Simulation summary

Task: estimate the G0W0 from r2SCAN, before the exciton result for strontium borophosphate (SrBPO₅) (P3₁, No. 144).
Answer: calculated G0W0 band gap without excitonic effects 9.06 eV

Q: What does G0W0 from r2SCAN, before the exciton give for Ba₂NiPdO₄ (P2₁/m, No. 11)?
A: The calculated G0W0 band gap without excitonic effects is 2.61 eV.

Q: What does G0W0 from r2SCAN, before the exciton give for RbSrNbO₄ (P2₁2₁2₁, No. 19)?
A: The calculated G0W0 band gap without excitonic effects is 6.79 eV.

Task: estimate the G0W0 from r2SCAN, before the exciton result for LiBC2O6 (C2).
Answer: calculated G0W0 band gap without excitonic effects 10.09 eV

Q: What does G0W0 from r2SCAN, before the exciton give for SrLa2MoO7 (P21/c)?
A: The calculated G0W0 band gap without excitonic effects is 4.34 eV.

Q: What does G0W0 from r2SCAN, before the exciton give for MgAlBO₄ (Pnma, No. 62)?
A: The calculated G0W0 band gap without excitonic effects is 9.99 eV.

Task: estimate the G0W0 from r2SCAN, before the exciton result for CaBe(CO3)2 (Pc).
Answer: calculated G0W0 band gap without excitonic effects 8.92 eV

Q: What does G0W0 from r2SCAN, before the exciton give for BaGe₂As₂ (P4₂mc, No. 105)?
A: The calculated G0W0 band gap without excitonic effects is 0.83 eV.

Q: What does G0W0 from r2SCAN, before the exciton give for ordered Rb₀.₇₅K₀.₂₅BF₄ (P2₁/m, No. 11)?
A: The calculated G0W0 band gap without excitonic effects is 13.47 eV.

Task: estimate the G0W0 from r2SCAN, before the exciton result for strontium tetraborate (SrB₄O₇) (Pnma, No. 62).
Answer: calculated G0W0 band gap without excitonic effects 10.38 eV

Task: estimate the G0W0 from r2SCAN, before the exciton result for Nd₂NI₃ (P1̄, No. 2) (remark: 4f levels left out).
Answer: calculated G0W0 band gap without excitonic effects 4.27 eV

Task: estimate the G0W0 from r2SCAN, before the exciton result for LiMgHfNbO₆ (R3, No. 146).
Answer: calculated G0W0 band gap without excitonic effects 5.96 eV

Q: What does G0W0 from r2SCAN, before the exciton give for ordered Hf₄.₅Zr₂.₅GeO₁₆ (P4̄2m, No. 111)?
A: The calculated G0W0 band gap without excitonic effects is 6.42 eV.

Q: What does G0W0 from r2SCAN, before the exciton give for TlBaF5 (P212121)?
A: The calculated G0W0 band gap without excitonic effects is 5.59 eV.

Task: estimate the G0W0 from r2SCAN, before the exciton result for BaPrInTiO₆ (Pc, No. 7) (remark: 4f levels left out).
Answer: calculated G0W0 band gap without excitonic effects 5.20 eV

Q: What does G0W0 from r2SCAN, before the exciton give for GaAlS₃ (Cc, No. 9)?
A: The calculated G0W0 band gap without excitonic effects is 3.99 eV.

Task: estimate the G0W0 from r2SCAN, before the exciton result for NaScGeS4 (Pnma).
Answer: calculated G0W0 band gap without excitonic effects 3.44 eV

Task: estimate the G0W0 from r2SCAN, before the exciton result for InGaS₃ (P6₁, No. 169).
Answer: calculated G0W0 band gap without excitonic effects 3.53 eV

Q: What does G0W0 from r2SCAN, before the exciton give for C₂₈H₃₀O₂N₈Se₈S₄ (P1̄, No. 2)?
A: The calculated G0W0 band gap without excitonic effects is 3.40 eV.

Task: estimate the G0W0 from r2SCAN, before the exciton result for Mg₂BeSi₃N₆ (P1, No. 1).
Answer: calculated G0W0 band gap without excitonic effects 6.67 eV

Task: estimate the G0W0 from r2SCAN, before the exciton result for Ba₃Si(BF₄)₄F₆ (P1, No. 1).
Answer: calculated G0W0 band gap without excitonic effects 13.02 eV